DFT-r2SCAN run on Ru-site Si in amorphous Ru50Zr50, mean value over the sites sampled (remark: not checked against measurements; a learned potential made the glass) finished: formation energy of the substitutional atom, bulk Si and Ru references = -1.05 eV
ωB97M-V/C-PCM//B3LYP-D4 run on aqueous cleavage of the Ge-O bond of Ge(GeH3)3-OH (a cluster model of germanium) by OH⁻, plus 3 explicit H2O, etchant conc. 1 M, proceeding associatively (remark: this method missed its lab check; no saddle was found, so a constrained structure stands in for it) finished: G(TS1) − G(separated reactants) for Ge–O formation at 25 °C = 44.3 kJ/mol
RPBE at r²SCAN's lattice run on aluminium nitride, H(i)–Ca(Al), charge 0, Cs symmetry, local vibrational mode: the highest of 3, mainly a stretch of N-H finished: harmonic vibrational wavenumber = 3267 cm⁻¹
HISS run on missing O atom with N added, near the boundary of amorphous SiO2 on amorphous InGaZnO4, a-InGaZnO4 side of interface 2, d = 3.1 Å (remark: one site in one model; a metastable level in HSE06; the glass itself may hold the carrier; the passivant doesn't stay bonded at the defect; the defect moves or rebonds away from this site; includes a wider rearrangement of the stack; an unsure charge correction; its depth differs with its charge; the same calculation in HSE06 missed its lab check) finished: defect level (+5/+4) above E_V of a-InGaZnO4 = 2.66 eV
optB86b-vdW on r²SCAN geometries run on ZrB2 in P6/mmm, Au migration by the vacancy mechanism, on Zr's site, paired with a vacancy of Zr (remark: not checked against measurements; may not be converged with the cell's size) finished: impurity–vacancy binding energy (positive if attractive) = 0.55 eV
r²SCAN+rVV10//rev-vdW-DF2 run on N2H4(ad) → NH2NH(ad) + H(ad) on Cp/Rh(111) (Cp precoverage 1.9 × 10¹⁴ cm⁻²), simulation cell of 1.57 nm² in the surface plane (remark: the same calculation in rev-vdW-DF2 missed its lab check on clean surfaces' barriers; the slab's lower magnetic state isn't used; the clean surface's cell may differ in width) finished: transition-state destabilization relative to the clean surface, both energies referenced to the gas (positive = less stable) = 0.33 eV
r²SCAN+rVV10 run on otherwise H-terminated Si(001)-(2×1), reaction F* + H* → HF(g) (recombinative desorption) at facing atoms of two dimer rows (Si-F and Ge-H), periodic cell with a 2.36 nm² cross section (remark: a state with two lone dangling bonds may have a lower, spin-polarized form) finished: Δμ_⊥ per cell after the step vs. the surface before it (positive outward, any gas product removed) = 0.10 e Å
TASK run on oxygen vacancy (V_O) close to the interface between amorphous La2O3 and amorphous HfO2, distance to interface 2 = 1.2 Å, in a-HfO2, nearest neighbors 3 × Hf, 1 × La (remark: one site in one model; shallow levels aren't counted; a lower structure may be missing) finished: most stable defect charge state with the Fermi energy at the amorphous La2O3 valence-band edge = 2 e, defect charge state with the Fermi level at the conduction band edge of amorphous La2O3 = 0.00 e
DFT-r2SCAN run on monoclinic hafnium(IV) oxide, Sc(Hf)–C(O), +3 charge state, on the oxygen site with 3 hafnium neighbors between 2.04 and 2.14 Å finished: Bader charge of one O atom 3.0 Å from the defect center (higher value of the 2 types at that distance) = -1.27 e, Bader partial charge q on one oxygen atom lying 3.2 Å from the defect center = -1.30 e, Bader partial charge q on one hafnium atom lying 3.3 Å from the defect center = 2.60 e, Bader partial charge q on one oxygen atom lying 3.3 Å from the defect center = -1.33 e, Bader partial charge q on one oxygen atom lying 3.4 Å from the defect center = -1.29 e, mean QTAIM charge q(O) of 2 atoms 3.5 Å from the centre of the defect = -1.33 e
DFT-HSE06 run on indium gallium zinc oxide in P2/m, O(i)–O(i), cation-ordered cell, M = 1 μB at charge +1, M = 0 μB at charge 0 (remark: one charge is never the lowest (negative U); the pair isn't bound at some charges) finished: mass-weighted lattice relaxation ΔQ between the +1 and 0 charge states = 4.77 amu^½ Å, maximum ionic displacement between the +1 and 0 charge states = 0.68 Å
DFT-r2SCAN run on Hf diffusion along the Σ5 (310)[001] symmetric tilt grain boundary in fcc Cu (remark: this method missed its lab check) finished: excess energy of Hf on a substitutional site over the most favorable Hf configuration there = 0.00 eV, relative energy of the substitutional Hf–vacancy pair on Cu sites, referenced to the most stable Hf state there = 0.66 eV, relative energy of the Hf interstitial or interstitialcy, referenced to the most stable Hf state there = 0.26 eV
LAK on r²SCAN geometries run on amorphous In-Ga-Zn oxide (In:Ga:Zn = 2:3:1), Ga atom (bonded to 4 O; 3.43 Å from the defect) at an O vacancy holding one H (charge +1; as H on metal; the missing O was bonded to 2 In and 2 Ga; nearest metals Ga at 1.9 Å, Ga at 2.4 Å, In at 2.4 Å, In at 2.8 Å and In at 3.4 Å) (remark: such values missed their lab check; a learned potential made the glass) finished: ⁷¹Ga quadrupolar coupling constant C_Q = 11.7 MHz